At the r2SCAN level, Cs1 F3 Sr1 (Pm-3m, no. 221) shows a static relative permittivity of 24.
At the r2SCAN level, Sc2Se3 (R-3) shows a static relative permittivity of 22.
At the r2SCAN level, double perovskite Cs2NaBiF6 shows a static relative permittivity of 9.
According to r2SCAN+rVV10, ZnAl2SiP4 (P-42m) has a static relative permittivity of 10.
At the r2SCAN level, Ba1 Ca1 O6 Ti2 (Amm2, no. 38) shows a static relative permittivity of 32.
According to r2SCAN, Cs2 Ga1 Na1 P2 (Ibam, no. 72) has a static relative permittivity of 11.
At the r2SCAN+rVV10 level, TiO2-II (Pbcn, no. 60) shows a static relative permittivity of 60. As measured, TiO2 (phase not stated) has a static permittivity of 100 (same at 1 MHz).
According to r2SCAN, Li2WO4-I has a static relative permittivity of 5. In experiments on it, the static permittivity is 5.5 (ceramic, at microwave frequency, sintered at 640 C).
According to r2SCAN, Cs2Sr2W3O12 (C2) has a static relative permittivity of 7.
According to r2SCAN, Al1 Na1 O4 Si1 (I-4, no. 82) has a static relative permittivity of 6. Measurements on Al1 Na1 O4 Si1 (nepheline, P63) find a static permittivity of 6.82 (natural mineral).
According to r2SCAN, Bi2 O6 Sr1 Te1 (Cmc2_1, no. 36) has a static relative permittivity of 21.
At the r2SCAN level, Ba4O3(O2) (Pm) shows a static relative permittivity of 24.